Simulation summary

r2SCAN predicts that Zn on Ga's site next to a vacancy of As in zinc-blende GaAs in F-43m (net spin 1 μB at charge +1 and 0 μB at charge 0, in a metastable form at charge 0) (remark: one charge is never the lowest (negative U); one charge would lose its carrier to a band; this method missed its lab check) has a charge-state transition level (0/+) referenced to the VBM of -0.10 eV and a charge-state transition level (0/+) under the CBM of 1.06 eV. HSE06 gives the Mg-C pair (Mg_Si–C_N) in β-Si₃N₄ in P6₃/m (ground-state configuration in each charge state) (remark: the pair may not be bound; its two charges lie on unlike sites or axes; not checked against measurements) a charge-state transition level (2-/-) referenced to the VBM of 2.73 eV, a dε(-1/-2)/dP, referenced to the VBM of 24 meV/GPa and a ∂(E_CBM − ε(-1/-2))/∂P of -10 meV/GPa. HISS predicts that the H-vacancy pair (Hᵢ–V_Hf) in monoclinic HfO₂ in P2₁/c (total magnetic moment 0 μB for q = -1 and 1 μB for q = -2, metastable configuration at q = -2) (remark: one charge is never the lowest (negative U); this method missed its lab check) has a charge-state transition level (2-/-) referenced to the VBM of 2.59 eV and a charge-state transition level (2-/-) under the CBM of 3.98 eV. DD-r2SCAN gives N at the Se position in 2H-WSe₂ (spin state with total moment 1 μB for defect charge 0 and 0 μB for defect charge -1) a charge-state transition level (-/0) referenced to the VBM of 0.37 eV and a charge-state transition level (-/0) under the CBM of 1.08 eV. r2SCAN gives the H-Hf pair (Hᵢ–Hf_Al) in α-Al₂O₃ (total magnetic moment 0 μB for q = +2 and 1 μB for q = +1, metastable configuration at q = +2) (remark: one charge is never the lowest (negative U); the pair isn't bound at some charges; this method missed its lab check) a charge-state transition level (+/2+) referenced to the VBM of 4.03 eV and a charge-state transition level (+/2+) under the CBM of 3.12 eV. r2SCAN gives Rh at the Hf position in ordered Hf₀.₅Zr₀.₅O₂ in Pc (total magnetic moment 1 μB for q = -4 and 0 μB for q = -5, metastable configuration at q = -4) (remark: it has rearranged away from the named sites; one charge is never the lowest (negative U); this method missed its lab check) a charge-state transition level (5-/4-) referenced to the VBM of 3.72 eV and a charge-state transition level (5-/4-) under the CBM of 0.74 eV. HSE06 gives Sr on Ga's site in beta-Ga2O3 in C2/m (on the Ga site with 6 O neighbours at a mean 2.00 Å, net spin 2 μB at charge +1 and 1 μB at charge 0, in a metastable form at charge 0) (remark: the same atoms are lower as another defect) a charge-state transition level (0/+) referenced to the VBM of 0.64 eV and a charge-state transition level (0/+) under the CBM of 3.56 eV. HISS predicts that Si at the La position in hexagonal La₂O₃ (total magnetic moment 1 μB for q = 0 and 0 μB for q = -1, metastable configuration at q = -1) (remark: one charge is never the lowest (negative U); depends on the cell's size; this method missed its lab check) has a charge-state transition level (-/0) referenced to the VBM of 5.53 eV and a charge-state transition level (-/0) under the CBM of 0.36 eV. G0W0 from r2SCAN + r2SCAN relaxation energies predicts that interstitial Co in ferroelectric LiTaO3 in R3c (remark: a lower state may be missing; less sure for a partly filled d or f shell; the host's gap is unsure; not converged with the cell's size; not checked against measurements) has a charge-state transition level (3+/4+) referenced to the VBM of 1.23 eV. HSE06 predicts that Cd at the Be position in wurtzite BeO (remark: a charge may not be stable; the host's gap may be too narrow) has a charge-state transition level (-/0) referenced to the VBM of 8.07 eV, a charge-state transition level (-/0) under the CBM of 1.50 eV, a charge-state transition level (2-/-) referenced to the VBM of 8.15 eV and a charge-state transition level (2-/-) under the CBM of 1.42 eV. r2SCAN+rVV10 with HSE06 band edges gives Pb at the Ga position in ordered Ga₀.₅Al₀.₅Sb in P4̄m2 (alloy with an ordered atomic arrangement) (remark: not converged with the cell's size; spin-orbit coupling matters here, and is left out; this method missed its lab check) a charge-state transition level (0/+) referenced to the VBM of 0.87 eV and a charge-state transition level (0/+) under the CBM of 0.22 eV. r2SCAN with HSE06 band edges gives Ti at the Al position in ordered Ga₀.₈₇₅Al₀.₁₂₅As in F4̄3m (alloy with an ordered atomic arrangement) (remark: spin-orbit coupling matters here, and is left out; less sure for a partly filled d or f shell; this method missed its lab check) a charge-state transition level (0/+) referenced to the VBM of 0.62 eV, a charge-state transition level (0/+) under the CBM of 0.86 eV, a charge-state transition level (-/0) referenced to the VBM of 1.25 eV and a charge-state transition level (-/0) under the CBM of 0.23 eV. r2SCAN predicts that the Ni-Se pair (Niᵢ–Se_Si) in Si (ground-state configuration in each charge state) has a charge-state transition level (+/2+) referenced to the VBM of 0.12 eV, a dε(+2/+1)/dP, referenced to the VBM of -5 meV/GPa and a ∂(E_CBM − ε(+2/+1))/∂P of -13 meV/GPa. HSE06 gives Ru at the Zn position in ZnO (remark: less sure for a partly filled d or f shell; a charge may not be stable; the host's gap may be too narrow) a charge-state transition level (2+/3+) referenced to the VBM of 0.15 eV and a charge-state transition level (2+/3+) under the CBM of 2.39 eV. HSE06 predicts that Cd on B's site beside a vacancy of N in free-standing monolayer h-BN (remark: such values missed their lab check) has a charge-state transition level (0/+) referenced to the VBM of -0.31 eV, a vacuum-referenced (+1/0) charge transition level of -6.88 eV, a charge-state transition level (-/0) referenced to the VBM of 4.71 eV and a vacuum-referenced (0/-1) charge transition level of -1.85 eV. HSE06 on r2SCAN geometries predicts that an Al atom dissolved interstitially in amorphous GeS₂ (averaged over the lowest-energy site in each cell) (remark: not checked against measurements; a learned potential made the glass; the guest binds to a flaw of the glass in some cells; a charge between them is left out, as it didn't stay on the guest; inside a band) has a charge-state transition level (+/3+) referenced to the VBM of -0.34 eV.